Simulation summary

Formula	Symmetry	Theory	Result
KPtGe2	Cmcm	r²SCAN	quadrupole coupling size (Ge) 14.2 MHz; highest NQR line (Ge) 2.20 MHz
praseodymium aluminum germanide (PrAlGe)	I4_1md	r²SCAN	quadrupole coupling size (Ge) 12.5 MHz; highest NQR line (Ge) 2.01 MHz
KCl2F8	I422	r²SCAN	quadrupole coupling size (Cl) 117 MHz; highest NQR line (Cl) 58.7 MHz; field gradient Vzz (F) 22.1 ×10²¹ V/m²; field gradient's asymmetry (F) 0.17
Ta-Co-Au compound Ta2Co2Au	P4/mbm	r²SCAN	quadrupole coupling size (Co) 62.0 MHz; highest NQR line (Co) 13.1 MHz
Ti-Ta-Nb compound TiTa6Nb	Amm2	r²SCAN	quadrupole coupling size (Nb) 22.7 MHz; highest NQR line (Nb) 3.78 MHz
CsK2Hg2Br7	I4/mmm	r²SCAN+rVV10	quadrupole coupling size (K) 0.999 MHz; highest NQR line (K) 0.499 MHz
rubidium sodium beryllium oxide (Rb2Na4Be2O5)	P4_2/mnm	r²SCAN	quadrupole coupling size (Be) 1.58 MHz; highest NQR line (Be) 0.802 MHz
C8H16Br2CuN8O2	P2_1/c	r²SCAN+rVV10	quadrupole coupling size (O) 11.8 MHz; highest NQR line (O) 3.19 MHz; field gradient Vzz (Br) 28.5 ×10²¹ V/m²; field gradient's asymmetry (Br) 0.23; quadrupole coupling size (Br) 213 MHz; highest NQR line (Br) 107 MHz
tantalum chromium boride (TaCrB4)	P6/mmm	r²SCAN	quadrupole coupling size (Cr) 11.8 MHz; highest NQR line (Cr) 5.91 MHz; field gradient Vzz (B) 0.36 ×10²¹ V/m²; field gradient's asymmetry (B) 0.00; quadrupole coupling size (B) 0.356 MHz; highest NQR line (B) 0.178 MHz
Zn(HSO4)2	P21/c	r²SCAN	quadrupole coupling size (H) 0.208 MHz; highest NQR line (H) 0.164 MHz; field gradient Vzz (S) 3.77 ×10²¹ V/m²; field gradient's asymmetry (S) 0.22; quadrupole coupling size (S) 6.32 MHz; highest NQR line (S) 3.19 MHz
IrSbS	Pbca	r²SCAN	quadrupole coupling size (S) 5.99 MHz; highest NQR line (S) 3.30 MHz
lithium copper oxide (LiCuO2)	C2/m	r²SCAN	quadrupole coupling size (Cu) 75.3 MHz; highest NQR line (Cu) 37.8 MHz; field gradient Vzz (O) -11.4 ×10²¹ V/m²; field gradient's asymmetry (O) 0.08; quadrupole coupling size (O) 7.08 MHz; highest NQR line (O) 2.12 MHz
Zr-Ir-Al compound Zr2IrAl3	P6_3/mmc	r²SCAN	quadrupole coupling size (Al) 5.28 MHz; highest NQR line (Al) 1.57 MHz
ruthenium zinc silicide (Ru2ZnSi)	Cmcm	r²SCAN	quadrupole coupling size (Zn) 7.53 MHz; highest NQR line (Zn) 2.25 MHz; field gradient Vzz (Si) -4.31 ×10²¹ V/m²; field gradient's asymmetry (Si) 0.56
strontium indium germanide (SrInGe)	Pnma	r²SCAN	quadrupole coupling size (In) 98.7 MHz; highest NQR line (In) 15.7 MHz; field gradient Vzz (Ge) 8.37 ×10²¹ V/m²; field gradient's asymmetry (Ge) 0.25; quadrupole coupling size (Ge) 39.7 MHz; highest NQR line (Ge) 6.58 MHz
Cr-Ni-Zn compound CrNi9Zn2	P4/mmm	r²SCAN	quadrupole coupling size (Zn) 0.477 MHz; highest NQR line (Zn) 0.143 MHz
NaHoGeO4	Pnma	r²SCAN	quadrupole coupling size (Ge) 29.2 MHz; highest NQR line (Ge) 4.49 MHz
lanthanum aluminum uranium oxide (LaAlUO6)	P-31c	r²SCAN	quadrupole coupling size (Al) 0.368 MHz; highest NQR line (Al) 0.111 MHz; field gradient Vzz (U) 39.9 ×10²¹ V/m²; field gradient's asymmetry (U) 0.00; field gradient Vzz (O) -1.49 ×10²¹ V/m²; field gradient's asymmetry (O) 0.68
CeGdZn2As2O2	P4mm	r²SCAN	quadrupole coupling size (Zn) 2.52 MHz; highest NQR line (Zn) 0.735 MHz; field gradient Vzz (O) -0.88 ×10²¹ V/m²; field gradient's asymmetry (O) 0.01; quadrupole coupling size (O) 0.547 MHz; highest NQR line (O) 0.164 MHz
Ti2CoIr2AgAl2	P-4m2	r²SCAN	quadrupole coupling size (Co) 3.18 MHz; highest NQR line (Co) 0.682 MHz; field gradient Vzz (Ag) 1.25 ×10²¹ V/m²; field gradient's asymmetry (Ag) 0.00; field gradient Vzz (Al) 0.10 ×10²¹ V/m²; field gradient's asymmetry (Al) 0.88
Ca-Mg-Au-Sn compound CaMgAu4Sn2	R-3m	r²SCAN	quadrupole coupling size (Mg) 3.27 MHz; highest NQR line (Mg) 0.982 MHz; field gradient Vzz (Sn) 7.86 ×10²¹ V/m²; field gradient's asymmetry (Sn) 0.00
Sr2IrIn3	P63/mmc	r²SCAN	quadrupole coupling size (In) 256 MHz; highest NQR line (In) 42.7 MHz
Ba-Zn-In-Bi compound BaZnInBi2	C2/m	r²SCAN+rVV10	quadrupole coupling size (Zn) 6.92 MHz; highest NQR line (Zn) 1.94 MHz; field gradient Vzz (In) 6.10 ×10²¹ V/m²; field gradient's asymmetry (In) 0.26; quadrupole coupling size (In) 114 MHz; highest NQR line (In) 18.9 MHz
Sr2MgPt4Si3	P-4m2	r²SCAN	quadrupole coupling size (Mg) 5.27 MHz; highest NQR line (Mg) 1.58 MHz